First-principles data

IrAl5 (space group Pmmm), +1.6% biaxial strain in the (010) plane | GGA-PBEsol | density of states within about 0.2 eV of the Fermi level 0.359 states/eV per atom | energy relative to the unstrained cell 4.616 meV/atom | mean in-plane stress, positive in tension 2.960 GPa